| Crystal | Space group | Case | Theory | Result |
|---|---|---|---|---|
| indium gallium nitride In$_{3}$GaN$_{4}$ | Pm, No. 6 | under biaxial strain of -0.75% in the (001) plane | GGA-PBE | V/N 14.8 Å³ per atom |
| Ba3ZrTi2O9 | P4mm | at 20 GPa | GGA-PBEsol | electron effective mass m* 0.58 m0 |